[r²SCAN] VRu6Ga5 [Immm]: volume per atom = 13.4 Å³ per atom